Calculated properties

the tetragonal Zr-Mn-Rh compound Zr<sub>4</sub>MnRh<sub>3</sub> (110) surface (space group P4/mmm, no. 123) (9.1 Å film) was studied in r2SCAN, where its vacuum work function equals 4.00 eV.
Within r2SCAN, the orthorhombic Sc<sub>5</sub>AsSe<sub>4</sub> (100) surface (space group Immm, no. 71) (7.6 Å film) is found to have a vacuum work function of 3.36 eV.
Within rMS-RPBEl, a film with its surfaces parallel to the (010) planes of Ta-W-Mo compound TaWMo<sub>2</sub> (about 9 Å thick (on the ordered crystal's own axes)) is found to have a vacuum work function of 4.52 eV.
the hexagonal Sn (0001) surface (space group P6<sub>3</sub>/mmc, no. 194) (22.7 Å film, hydrogen-capped) was studied in r2SCAN, where its vacuum work function equals 4.48 eV.
Within PBEsol, the (101) surface of Sc3Au2Cu (space group P4/mmm) (9.4 Å film) is found to have a vacuum work function of 3.66 eV.
The (11-20) facet of trigonal BaSc<sub>2</sub>S<sub>3</sub> (barium scandium sulfide) (space group P-3m1, no. 164) (3.8 Å film) was studied in r²SCAN+SOC, where its vacuum work function equals 2.11 eV.
Within r2SCAN, the (100) facet of tetragonal NbSe<sub>4</sub> (niobium selenide) (space group P4/mcc, no. 124) (11.8 Å film) is found to have a vacuum work function of 5.42 eV.
The (10-10) facet of hexagonal Y<sub>2</sub>Co<sub>3</sub>Ge (yttrium cobalt germanide) (space group P6<sub>3</sub>/mmc, no. 194) (4.5 Å film) was studied in r2SCAN, where its vacuum work function equals 2.93 eV.
Within LDA, the monoclinic Hf-Co-Au compound Hf<sub>2</sub>CoAu (010) surface (space group P2<sub>1</sub>/m, no. 11) (8.3 Å film) is found to have a vacuum work function of 3.94 eV.
the hexagonal Lu-Pt-Sn compound LuPtSn (10-10) surface (space group P-62m, no. 189) (19.1 Å film) was studied in HSE06, where its vacuum work function equals 3.55 eV.
Within BEEF-vdW, the (100) surface of Cu2Zn3 (space group Fdd2) (6.5 Å film) (remark: doubtful: the cells may differ in a second way, such as a distortion that only some of them made, so their differences needn't come from the stated change) is found to have a vacuum work function of 4.81 eV.
The (001) surface of Co4Ni (space group Immm) (12.2 Å film) was studied in GAM, where its vacuum work function equals 4.08 eV.
the orthorhombic La-Rh-In compound LaRhIn<sub>2</sub> (001) surface (space group Cmcm, no. 63) (15.8 Å film) was studied in r²SCAN+SOC, where its vacuum work function equals 4.03 eV.
Within HISS, the hexagonal Zr-Cu compound ZrCu<sub>3</sub> (10-10) surface (space group P6<sub>3</sub>/mmc, no. 194) (9.7 Å film) is found to have a vacuum work function of 3.69 eV.
The (010) facet of orthorhombic WIrO<sub>4</sub> (tungsten iridium oxide) (space group Cmmm, no. 65) (13.4 Å film) was studied in r2SCAN, where its vacuum work function equals 4.72 eV.
The (100) surface of HfNi2B2 (space group I4/mmm) (5.1 Å film) was studied in PBEsol, where its vacuum work function equals 4.53 eV.
The (010) facet of monoclinic BaAs<sub>3</sub> (barium arsenide) (space group P2<sub>1</sub>/c, no. 14) (15.7 Å film) was studied in EV93, where its vacuum work function equals 3.54 eV.
Within optB88-vdW, the tetragonal Pt-Cu compound PtCu<sub>2</sub> (001) surface (space group I4<sub>1</sub>/amd, no. 141) (5.6 Å film) is found to have a vacuum work function of 5.35 eV.
The (010) surface of Mg2La3Au3Sn (space group Amm2) (6.5 Å film) was studied in PBEsol, where its vacuum work function equals 2.95 eV.
The (110) surface of RuPdGa2 (space group Fm-3m) (6.4 Å film) was studied in HSEsol, where its vacuum work function equals 4.82 eV.
Within HSE06, the hexagonal Sr-Cu-Sn compound SrCu<sub>2</sub>Sn (11-20) surface (space group P6<sub>3</sub>/mmc, no. 194) (8.8 Å film) is found to have a vacuum work function of 3.60 eV.
Within HSE06, the tetragonal Ru-Ni-Ga compound RuNi<sub>4</sub>Ga<sub>5</sub> (110) surface (space group P4/mmm, no. 123) (4.2 Å film) is found to have a vacuum work function of 4.79 eV.
Within r2SCAN, the (100) surface of BaAg2GaSn (space group P4/nmm) (9.5 Å film) is found to have a vacuum work function of 3.52 eV.
A film with its surfaces parallel to the (100) planes of Ba-Ca-Mg compound Ba<sub>6</sub>CaMg (about 10 Å thick ({110} on the underlying tetragonal axes), with Eu for the outermost Ca) was studied in r2SCAN (remark: doubtful: the cell isn't fully relaxed), where its vacuum work function equals 2.44 eV.